First-principles data

compound; symmetry; method; remark; arithmetic mean of the Voigt and Reuss shear moduli [GPa]; VRH-averaged elastic modulus E [GPa]; Hill-averaged Poisson ratio; Vickers hardness predicted by an empirical model [GPa]
ordered Ga₁.₅Al₁.₅NP₂; Cm, no. 8; DFT-LDA; doubtful; 51.76; 133.2; 0.287; 7.816